First-principles data

## (0001)-oriented wurtzite-phase ZnO, surface-hydroxylated to 5.6 bridging OH groups/nm², surface O atom (bonded to Zn, and to Si of the adsorbate; accepting an H bond from O; 0.6 Å above the adsorbate-free surface's top heavy atom) beside reacted SiH4 (split into SiH3 (on O) and H (on Zn)), 0.92 nm⁻² coverage
r2SCAN+rVV10 results
remark: the slab has an unscreened polarization field; other products may be lower
interatomic distance between bonded O and Zn atoms: 1.93 angstrom
O(surface)-Si(adsorbate) bond distance: 1.61 angstrom
r(H···A) as hydrogen-bond acceptor from O–H: 1.60 angstrom

## hexagonal HfB₂ (P6/mmm), AlB₂-type crystal, [21̄1̄0] tensile test, cell otherwise free to relax
DFT-PBEsol results
remark: past the first instability in r2SCAN
true stress in tension at 12.5% strain: 50.3 GPa
true stress in tension at 15% strain: 55.8 GPa
true stress in tension at 17.5% strain: 59.8 GPa
true stress in tension at 20% strain: 62.8 GPa
true stress in tension at 22.5% strain: 64.5 GPa
true stress in tension at 25% strain: 65.0 GPa

## non-crystalline In-Zn oxide of metal composition In:Zn = 2:1, Zn atom (neighbours O at 1.94, 1.96, 2.06 and 2.10 Å; nearest metal Zn at 2.93 Å; 3.77 Å from the defect) at interstitial H (charge +1; as a hydroxyl; nearest metals Zn at 2.4 Å, In at 2.5 Å, Zn at 2.5 Å, In at 2.9 Å and Zn at 3.1 Å)
r2SCAN ΔSCF results
remark: not checked against measurements; a learned potential made the glass; without the cell's charged background, about 0.2 eV higher per unit of positive charge
Zn 2p binding energy relative to the average for zinc in the defect-free film: 0.27 eV

## amorphous multicomponent oxide with In, Ga and Zn cations in a mole ratio of 10:1:1, O atom (bonded to 3 In; 3.09 Å from the defect) at an O vacancy holding one H (charge -1; as H on metal; the missing O was bonded to 3 In and 1 Zn; nearest metals In at 2.1 Å, In at 2.1 Å, Zn at 2.2 Å, In at 2.6 Å and Zn at 3.7 Å)
LAK on r2SCAN geometries results
remark: such values missed their lab check; a learned potential made the glass; it may ionize in a larger cell; metals trap two of the electrons, and in HSE06 such forms are almost never as stable as charge +1
¹⁷O NMR quadrupolar coupling parameter C_Q: 2.72 MHz

## (0001) surface of β-Si₃N₄ with 6.0 F/nm² and 6.0 NH/nm², C atom (in C4H10Al; bonded to 2 H, C and Al; one of 2 alike) of reacted AlEt3 (split into C4H10AlF (with F from the slab, on F) and C2H5 (on Si)), 0.67 nm⁻² coverage
PBEsol ΔSCF on r2SCAN+rVV10 geometries results
remark: not checked against measurements; other products may be lower
C 1s binding energy shift relative to C bonded to 2 H, C and Al in gas-phase triethylaluminum: -0.80 eV

## Ti_Mo in freestanding 1L MoS₂ (2H phase, biaxial strain ε = −2%)
DFT-HSE06 results
remark: a lower bound, as the guest's own compounds aren't counted; not checked against measurements
neutral defect formation energy under Mo-rich conditions, with μ_Ti referenced to hcp Ti: 0.25 eV
neutral defect formation energy under S-rich conditions, with μ_Ti referenced to hcp Ti: -2.63 eV

## MgO, Na-N pair (Na(Mg)–N(O)), charge +1, spin 1/2, about Cs symmetry, nucleus: Na with 5 O at 2.20 to 2.23 Å and 1 N at 2.70 Å, part of the defect, 2.7 Å from the atom with the most spin
PBEsol on HSE06 geometries results
remark: this charge is never the stable one
C_Q(²³Na): 5.35 MHz
spin-up minus spin-down electron count in the atom's Voronoi cell: 0.000 electrons

## non-crystalline In-Zn oxide of metal composition In:Zn = 1:5, O atom (bonded to 2 In and 1 Zn; 3.64 Å from the defect) at interstitial H (charge +1; as a hydroxyl; nearest metals Zn at 2.3 Å, Zn at 2.4 Å, Zn at 2.8 Å, Zn at 2.8 Å and Zn at 2.8 Å)
HSE06 on r2SCAN geometries results
remark: such values missed their lab check; a learned potential made the glass
¹⁷O NMR quadrupolar coupling parameter C_Q: 5.89 MHz

## InP, W incorporated on the In sublattice, lowest-energy structure taken separately for each charge
DFT-HSE06 results
defect relaxation volume for q = 0: -9.9 Å3
rate of change of formation energy with (001) in-plane biaxial tensile strain at charge 0: 40 meV/%
strain derivative of the defect formation energy under uniaxial tension along [110], charge state 0: 20 meV/%

## the gas-phase abstraction SiCl(CH3)3 + Br → SiCl(CH2)(CH3)2 + HBr
transition-state theory with Eckart tunneling on PBE0-D3(BJ)//ωB97X-D3(BJ) results
remark: a lower saddle may exist
log10 rate constant (cm3 molecule-1 s-1, 100 °C, high-P limit): -17.2
log10 rate constant (cm3 molecule-1 s-1, 200 °C, high-P limit): -15.9
log10 rate constant (cm3 molecule-1 s-1, 300 °C, high-P limit): -15.1
log10 rate constant (cm3 molecule-1 s-1, 400 °C, high-P limit): -14.4

## the aqueous cleavage of the Si-N bond of Si(NH2)F2-NHSiH3 (a cluster model of silicon nitride) by H2PO4⁻, 3 further explicit waters, etchant at 1 mol/L, associative path
ωB97M-V/SMD//B3LYP-D4 results
remark: this method missed its lab check
relative electronic energy of the pre-reactive complex (separated reactants set to zero): -40.4 kJ/mol
ΔE_el(separated reactants → TS1, Si–O formation + H transfer): -23.7 kJ/mol
electronic energy of formation of the first intermediate (adduct) from the isolated reactants: -108.5 kJ/mol
ΔE_el(TS2, Si–O formation) vs. separated reactants: -75.1 kJ/mol
electronic energy of the second intermediate (adduct) relative to the isolated reactants: -94.0 kJ/mol
electronic energy ΔE of the third TS (transfer of H) measured from the isolated reactants: -80.2 kJ/mol

## clean Cu(100), ordered monolayer of the sulfonic acid C10H5F17O3S (R-SO3H → RSO3* + ½ H2, R = 1H,1H,2H,2H-perfluorodecyl), grafting density 3.16 molecules/nm², 1 per simulation cell
optB88-vdW on rev-vdW-DF2 geometries results
remark: this kind of calculation missed its lab check; such changes were mostly too negative; noisy by about 0.05 eV
work function change upon coating: -0.06 eV

## adsorbed CF₄ on hydroxylated bixbyite-type In₂O₃(111), 3.4 bridging OH/nm², coverage 0.56 × 10¹⁴ cm⁻², molecular state
r2SCAN+rVV10 results
Bader charge on the adsorbate (net, positive for electron loss): -0.03 e
adsorption-induced vacuum level shift: -0.07 eV

## monoclinic Ga₂O₃, S incorporated on the O sublattice, O site of threefold coordination with two octahedrally coordinated Ga neighbors, +2 charge state, S displaced off the site, without scattering by free carriers, defect density 1×10^20 cm^-3
PBEsol (partly with r2SCAN force constants) + T-matrix and Boltzmann transport results
remark: the same calculation in r2SCAN missed its lab check on dopants that give free carriers; the defect's scattering is probably a little low
average rate of phonon scattering by defects at 1.5 THz from bond-stiffness changes alone: 5.3 ns⁻¹
average rate of phonon scattering by defects at 2 THz from bond-stiffness changes alone: 22 ns⁻¹
average rate of phonon scattering by defects at 3 THz from bond-stiffness changes alone: 92 ns⁻¹
average rate of phonon scattering by defects at 4 THz from bond-stiffness changes alone: 110 ns⁻¹
average rate of phonon scattering by defects at 6 THz from bond-stiffness changes alone: 140 ns⁻¹

## 4H-SiC(0001) with one hydrogen atom on every top Si atom, reaction Si-H* + SiH3(NiPr2) → Si-SiH3* + HNiPr2 (ligand exchange on a hydrogen-ended surface), lateral cell size 0.98 nm²
HSE06-D3(BJ)//r2SCAN+rVV10 with a ωB97M-V cluster correction results
remark: not checked against measurements; on the hexagonally stacked one of this polytype's two terraces
adsorption energy prior to reaction (negative values indicate binding): -0.55 eV
E(separated products) − E(separated reactants): 0.30 eV
energy change on going from infinitely separated reactants to surface-bound products, before any desorb: -0.12 eV
E_des of the gas-phase product: 0.42 eV

## α-cristobalite SiO₂(101) surface with 4.9 single silanol groups per nm², band of the rock of CH3 bonded to Ga (the lower in wavenumber of 2 such; 2 modes per cell) at the reacting site after the step Hf-O-H* + GaMe3 → Hf-O-GaMe2* + CH4 (earlier: HfCl4 binds at O-H and loses Cl as HCl, then H2O replaces the grafted group's Cl with OH, releasing HCl (three times)), A_cell = 1.6 nm²
rev-vdW-DF2 results
remark: not checked against measurements; the product may have lower forms
infrared band strength per cell for out-of-plane polarisation: 6.7 km/mol